Computed values

Calculations on the Ti-Sn compound Ti₂Sn (P6₃/mmc, no. 194) (T = 600 K) with r²SCAN yield a median speed (heat carriers along the worst direction) of 2.1 km/s and a median lifetime (heat carriers along the worst direction) of 8.4 ps.
Calculations on Bi₃FeO₇ (bismuth iron oxide) (P2₁, no. 4) with r2SCAN+U yield a rms displacement at 298 K (O, a) of 0.102 Å, a rms displacement at 298 K (O, b) of 0.099 Å and a rms displacement at 298 K (O, c) of 0.098 Å.
Calculations on Ca3RhO6 (R-3) (at 300 K) with r²SCAN yield a lattice thermal conductivity within one 100 nm grain (a) of 4.5 W/(m K), a lattice thermal conductivity within one 100 nm grain (b) of 4.5 W/(m K) and a lattice thermal conductivity within one 100 nm grain (c) of 3.9 W/(m K).
Calculations on the La-Pt-Zn compound LaPt₂Zn₂ (I4/mmm, no. 139) with r²SCAN yield a phonon energy below which half of the resistivity at 77 K lies of 6.0 meV.